Computed values

- baddeleyite (ZrO₂), Al atom occupying a Zr lattice site (Al_Zr), charge +1, spin 1, about C1 symmetry, nucleus: Zr with 7 O at 2.03 to 2.28 Å, 2.28 Å from the atom with the most spin: PBEsol on HSE06 geometries (remark: a lower, rearranged state exists; the isotropic part lacks core polarization) axial ⁹¹Zr hyperfine coupling b (A∥ = a + 2b) 0.44 MHz